Relaxed structures from a DFT study of gaseous Co(CF3)(CO)3; name: tricarbonyl(trifluoromethyl)cobalt

They can include metastable forms and fragments. An ion may have rearranged or come apart. Learned potentials proposed many of the starting structures.

The neutral form of Co(CF3)(CO)3 (4 C, 1 Co, 3 F and 3 O atoms, singlet), relaxed in ωB97X-D3(BJ):
11
pbc="F F F"
Co 0.137 -0.285 0.385
F -1.04 1.128 -1.742
C 0.168 0.947 -1.147
F 1.008 0.517 -2.138
F 0.619 2.201 -0.847
C -0.06 -1.62 -0.823
O -0.276 -2.441 -1.567
C -0.391 1.114 1.4
O -0.81 1.963 2.016
C 0.269 -1.41 1.791
O 0.375 -2.114 2.672

The cation of Co(CF3)(CO)3 (4 C, 1 Co, 3 F and 3 O atoms, charge +1, doublet), relaxed in ωB97X-D3(BJ):
11
pbc="F F F"
Co 0.004 -0.252 0.364
F -1.101 0.675 -1.92
C -0.009 0.952 -1.187
F 1.084 0.708 -1.928
F -0.027 2.262 -0.918
C 0.055 -1.651 -0.957
O 0.084 -2.459 -1.725
C -0.046 1.296 1.479
O -0.074 2.196 2.138
C 0.012 -1.511 1.895
O 0.017 -2.216 2.76

The anion of Co(CF3)(CO)3 (4 C, 1 Co, 3 F and 3 O atoms, charge -1, doublet), relaxed in ωB97X-D3(BJ):
11
pbc="F F F"
Co 0.015 -0.273 0.328
F -0.578 1.435 -1.958
C 0.48 1.02 -1.162
F 1.397 0.542 -2.092
F 1.057 2.222 -0.767
C -0.735 -1.616 -0.571
O -1.276 -2.474 -1.115
C -1.048 0.724 1.351
O -1.779 1.33 2.002
C 0.945 -1.167 1.587
O 1.522 -1.744 2.398

The neutral form of Co(CF3)(CO)2 (3 C, 1 Co, 3 F and 2 O atoms, triplet), relaxed in ωB97X-D3(BJ):
9
pbc="F F F"
Co 0.528 -0.008 -0.28
F -0.996 0.096 2.14
C -0.631 -0.798 1.163
F -1.819 -1.311 0.702
F -0.05 -1.837 1.847
C 2.079 0.18 -1.332
O 3.009 0.292 -1.963
C -0.667 1.322 -0.977
O -1.453 2.063 -1.301

The cation of Co(CF3)(CO)2 (3 C, 1 Co, 3 F and 2 O atoms, charge +1, doublet), relaxed in ωB97X-D3(BJ):
9
pbc="F F F"
Co 0.37 -0.049 -0.16
F -1.011 -0.08 2.247
C -0.819 -0.696 1.114
F -1.842 -1.433 0.784
F 0.34 -1.532 1.23
C 2.028 0.125 -1.256
O 2.956 0.222 -1.867
C -0.679 1.317 -0.85
O -1.343 2.127 -1.241

The anion of Co(CF3)(CO)2 (3 C, 1 Co, 3 F and 2 O atoms, charge -1, doublet), relaxed in ωB97X-D3(BJ):
9
pbc="F F F"
Co 0.173 0.655 0.028
F 0.36 -2.074 -0.874
C -0.436 -1.286 -0.037
F -0.399 -1.99 1.169
F -1.72 -1.582 -0.496
C 1.706 0.863 0.909
O 2.706 0.991 1.478
C -0.86 1.827 -0.814
O -1.53 2.595 -1.365
